Calculated properties

[r²SCAN+rVV10] SnZn2As2I2 (P-4m2): ρ_calc = 5.22 g/cc, E_hull (compound itself excluded from the hull) = 1 meV/atom, E_coh per atom = 2.70 eV per atom
[r²SCAN+rVV10] C29H4 (P-1): ρ_calc = 2.16 g/cc, E_hull (compound itself excluded from the hull) = 33 meV/atom, E_coh per atom = 7.06 eV per atom
[DFT-PBEsol] Pd2KTe2 (I4/mmm): ρ_calc = 6.75 g/cc, E_hull (compound itself excluded from the hull) = 84 meV/atom, electronic DOS g(E_F) = 0.55 per eV per atom
[r²SCAN+rVV10] CsTmCoS3 (Cmcm): ρ_calc = 4.94 g/cc, E_hull (compound itself excluded from the hull) = -15 meV/atom
[DFT-r2SCAN] BiMg3Sm (P4/nmm): ρ_calc = 5.60 g/cc, electronic DOS g(E_F) = 0.561 per eV per atom
[r²SCAN+rVV10] Ru3Ti3AsP2 (P-6): ρ_calc = 7.72 g/cc, E_hull (compound itself excluded from the hull) = 2 meV/atom, E_coh per atom = 6.02 eV per atom, electronic DOS g(E_F) = 0.69 per eV per atom
[DFT-r2SCAN] Pd3In2S2 (R-3m): ρ_calc = 7.67 g/cc, E_hull (compound itself excluded from the hull) = 66 meV/atom, E_coh per atom = 3.83 eV per atom, electronic DOS g(E_F) = 0.37 per eV per atom
[DFT-r2SCAN] CuInTe2 (I-42d): ρ_calc = 5.94 g/cc, E_hull (compound itself excluded from the hull) = -31 meV/atom, E_coh per atom = 3.07 eV per atom; vs lab value: density 6 g/cm³ (chalcopyrite), cohesive energy 2.78 eV per atom (mass spectrometry)
[vdW-DF-cx] Pb6Tl2LaBa3 (P-3m1): ρ_calc = 8.84 g/cc, E_hull (compound itself excluded from the hull) = 58 meV/atom, electronic DOS g(E_F) = 0.312 per eV per atom
[DFT-r2SCAN] WPt3O6 (R-3): ρ_calc = 12.24 g/cc, E_hull (compound itself excluded from the hull) = 253 meV/atom, E_coh per atom = 5.18 eV per atom
[DFT-r2SCAN] Y3Ca2N4 (R-3m): ρ_calc = 4.25 g/cc, E_hull (compound itself excluded from the hull) = 9 meV/atom, E_coh per atom = 5.56 eV per atom, electronic DOS g(E_F) = 0.08 per eV per atom
[DFT-r2SCAN] Na5Sb (Pmmn): ρ_calc = 2.01 g/cc, E_hull (compound itself excluded from the hull) = 101 meV/atom, E_coh per atom = 1.60 eV per atom, electronic DOS g(E_F) = 0.10 per eV per atom